[DFT-PBEsol] CaPbAg2Bi2 (Cm): theoretical density = 9.338 g/cm³, mean nearest-neighbour (NN) spacing = 2.994 Å, average distance from Ca to its 14 nearest neighbors = 3.453 Å, average distance from Pb to its 14 nearest neighbors = 3.476 Å
[DFT-r2SCAN] ordered Cs0.75Rb0.25Hg (P1, triclinic): theoretical density = 5.640 g/cm³, mean nearest-neighbour (NN) spacing = 3.436 Å, a-axis lattice constant = 7.172 Å, unit cell dimension b = 7.543 Å, lattice parameter c = 7.627 Å, average distance from Cs to its 13 nearest neighbors = 4.255 Å
[DFT-r2SCAN] SrPdGa (P-62m, hexagonal): theoretical density = 6.572 g/cm³, mean nearest-neighbour (NN) spacing = 2.880 Å, average distance from Ga to its 6 nearest neighbors = 2.849 Å
[DFT-HSE06] Cu4ScInAl2S4Se4 (C2, monoclinic): theoretical density = 4.391 g/cm³, mean nearest-neighbour (NN) spacing = 2.343 Å, a-axis lattice constant = 7.905 Å, unit cell dimension b = 11.16 Å, lattice parameter c = 7.816 Å, conventional unit-cell parameter β = 90.53 degrees
[DFT-PBEsol] Co3CuAl (P2/m): theoretical density = 7.955 g/cm³, mean nearest-neighbour (NN) spacing = 2.418 Å, a-axis lattice constant = 4.446 Å, unit cell dimension b = 2.546 Å, lattice parameter c = 9.994 Å, conventional unit-cell parameter β = 99.40 degrees
[DFT-HSE06] Mg2ZrTiO6 (R3): theoretical density = 4.376 g/cm³, mean nearest-neighbour (NN) spacing = 1.964 Å, a-axis lattice constant = 5.168 Å, lattice parameter c = 13.96 Å, average distance from Ti to its 3 nearest neighbors = 1.882 Å, average distance from Zr to its 3 nearest neighbors = 2.003 Å
[DFT-r2SCAN] ordered Ba0.5Sr0.5Mg6Zn4 (P-6m2, hexagonal): theoretical density = 3.654 g/cm³, mean nearest-neighbour (NN) spacing = 2.823 Å, a-axis lattice constant = 7.789 Å, lattice parameter c = 8.993 Å, average distance from Ba to its 18 nearest neighbors = 3.721 Å, average distance from Sr to its 18 nearest neighbors = 3.710 Å
[DFT-r2SCAN] Al5GaN2P3As (Cm, monoclinic): theoretical density = 3.273 g/cm³, mean nearest-neighbour (NN) spacing = 2.104 Å, a-axis lattice constant = 6.234 Å, unit cell dimension b = 10.96 Å, lattice parameter c = 6.279 Å, conventional unit-cell parameter β = 108.7 degrees